Computed values

When Cu2ZnI4 (I-42m) is calculated with HSE06, the E_f is -0.61 eV per atom.